Mn4Fe2As3 [Amm2] by PBE => cell volume per atom 13.1 Å3/atom